Formula  Symmetry  System  Theory  Remark  Result
BaBrI  #216  4 GPa  PET-OMAD-S+D3(BJ) (machine-learned potential)  without LO-TO splitting  highest optical phonon frequency at Γ 128 1/cm
Mg2HfZrO6  #123  -  MACE-MPA-0 (machine-learned potential)  -  stiffness matrix element C44 30.22 GPa; ν (Hill average) 0.356; vL (polycrystal) 7.097 km/s; S-wave velocity of the polycrystalline material 3.352 km/s; θD^el 469.3 K
Cd2AsPTe6  #8  uniaxial [010] strain of +1.5%, laterally clamped  PBE+D3(BJ)  doubtful: the gap is so narrow that the bands may be crossed or inverted  calculated min. direct gap 0.249 eV
palladous bromide  -  2D form  DFT-PBEsol  -  work function 5.35 eV
La2RuVO6  #123  -  MACE-MPA-0 (machine-learned potential)  -  softest optical mode frequency at q = 0 (negative if unstable) -101.4 1/cm
SnZnO2  P4mm  -  r²SCAN+rVV10  -  CBM effective mass 0.50 m₀
L12 Ni3Pt  #221  -  DFT-PBE  -  mean atomic volume 12.3 Å^3/atom
Cs5RbBr6  P2/m  -1.6% uniaxial strain along [100]  DFT-PBE  -  total energy per atom referenced to zero strain 0.624 meV atom⁻¹; σ_uniaxial (tensile > 0) -0.284 GPa
V3CrO8  #12  +3% (100) biaxial strain, out-of-plane dimension fixed  DFT-PBE  -  total magnetic moment per atom 0.42 μB per atom
CdPbSe2  #99  4 GPa  SCAN  -  mean density of states in a window of roughly ±0.2 eV centred on EF 0.150 states/eV per atom; mean magnitude of the group velocity on the Fermi surface 4.267 10⁵ m/s
AgLiTa2O6  #65  3 GPa  DFT-PBE  -  lattice parameter along the a axis 7.731 Å; unit cell dimension b 7.774 Å; lattice parameter c 3.960 Å; volumetric mass density 7.993 g cm⁻³; mean nearest-neighbour (NN) spacing 2.083 Å; shortest Ag–X distance (X in the first shell) 2.482 Å
WCr3Al2C2  #156  -  r²SCAN+rVV10  -  mean density of states in a window of roughly ±0.2 eV centred on EF 0.692 states/eV per atom
Li3MoI6  #225  15 GPa  r²SCAN+rVV10  -  mean density of states in a window of roughly ±0.2 eV centred on EF 0.534 states/eV per atom
BaHfSn2O7  #74  -  DFT-PBEsol  -  heat of formation -2.36 eV atom⁻¹
rutile-type ruthenia  -  biaxially strained by -2.4% in the (001) plane  GFN1-xTB (tight binding)  -  total energy per atom referenced to zero strain 10.71 meV atom⁻¹; avg. in-plane stress (+ = tension) -7.910 GPa
GeSi5  #12  -  GFN1-xTB (tight binding)  -  mean atomic volume 22.3 Å^3/atom